Calculated properties

compound	space group	functional	theoretical E_g [eV]
intermetallic LaNiBi	P63/mmc, hexagonal	hybrid DFT (HSE06)	0.00